Computed values

Compound, Space group, Case, Theory, Result, observed
zinc blende AlSb, -, -, r²SCAN+rVV10, D_calc 4.23 g/cm3; energy relative to the most stable decomposition products -238 meV/atom; E_coh per atom 3.51 eV atom⁻¹, "density 4.29 g/cm³ (zincblende, 300 K), cohesive energy 3.6 eV per atom"
Na3BS3, C2/c, -, r²SCAN+rVV10, elongation ratio of the Wulff shape 1.33; equilibrium morphology flatness 1.02; relative area of the most exposed facet family in the Wulff construction 32 %; Wulff-averaged surface energy 0.392 J/m2; ΔE_f (5 nm particle) -1.065 eV atom⁻¹; equilibrium morphology sphericity 0.91, -
MgV2Ga4, I4/mmm, -, r²SCAN, D_calc 6.06 g/cm3; energy relative to the most stable decomposition products -6 meV/atom; E_coh per atom 3.48 eV atom⁻¹; total DOS at the Fermi energy 0.18 per eV per atom, -
dmitryivanovite (CaAl2O4), -, beryllium atom occupying an aluminum lattice site, the study of a defect in DD-RSH-CAM (with r²SCAN's lattice and size correction), E_C − E_D (DD-RSH-CAM) 5.79 eV; defect acceptor level above the VBM (DD-RSH-CAM) 3.35 eV; depth of the deepest CTL from the closest band edge (DD-RSH-CAM functional) 3.35 eV, -